Simulation summary

Compound  Symmetry  System  Theory  net spin moment [Bohr magnetons per atom]
Fe3Pt5  Pm  on the lattice of Fe3Co5  DFT-PBEsol  0.51